{"compound": "an O vacancy near the interface of orthorhombic Hf0.5Zr0.5O2(100) on amorphous SiO2", "system": "1.8 Å into the orthorhombic Hf0.5Zr0.5O2 from interface 2, at a site bonded to 1 Hf + 2 Zr", "method": "HISS", "remark": "one site in one model; not converged with the cell's size; the same calculation in HSE06 missed its lab check", "CTL (+2/+1) relative to the o-Hf0.5Zr0.5O2 VBM [eV]": 4.42}